Computed values

Rb3TaSe2Po2 in Fmm2, No. 42 was studied in SCAN+rVV10, where its electron effective mass equals 0.93 m0.
Within r2SCAN+D3(BJ), Ag2CdP2S6 in C2/c is found to have an electron effective mass of 0.29 m0.
cubic LaAlO3 in Pm-3m was studied in HISS, where its electron effective mass equals 0.44 m0.
Na4InRh3Se8 in R-3m, No. 166 was studied in DFT (PBEsol), where its electron effective mass equals 0.32 m0.
Be2HgZnTe4 in P3m1, No. 156 was studied in vdW-DF3-opt1, where its electron effective mass equals 0.10 m0.
A 2D sheet of InGa3TeSe3 in Cm, No. 8 (2 layers) was studied in DFT-LDA, where its electron effective mass equals 0.13 m0.
GaSF in R3m, No. 160 was studied in rVV10, where its electron effective mass equals 0.25 m0.
La2AgP2O in C2/m was studied in r2SCAN meta-GGA, where its electron effective mass equals 0.35 m0.
Within vdW-DF-C09, W4Te5S3 in Cm, No. 8 (remark: doubtful) is found to have an electron effective mass of 0.48 m0.
Within r2SCAN meta-GGA, Ca4GeTe2S3 in C2 (remark: doubtful) is found to have an electron effective mass of 0.49 m0.
ZnGeP2 in C2, No. 5 was studied in GLLB-SC, where its electron effective mass equals 0.18 m0.
Within DFT (PBEsol), scheelite LuVO4 is found to have an electron effective mass of 2.07 m0.